Calculated properties

Task: estimate the r²SCAN+rVV10 result for ClF3 adsorbed on hydroxylated wurtzite ZnO(0001), with 5.6 bridging OH per nm² (coverage 0.92 per nm², intact) (remark: partly dissociated, with a bond stretched by over 18%; the slab has an unscreened polarization field; at best metastable, as a reacted form is lower in r2SCAN+rVV10; a bond of the surface opens).
Answer: minimum F-Zn distance between adsorbate F and surface Zn 2.04 Å, minimum Cl-O distance between adsorbate Cl and surface O 1.79 Å, shortest H-bond distance r(H···F), surface O-H donor 1.80 Å and largest change in d(Cl–F) from the free to the adsorbed molecule 0.357 Å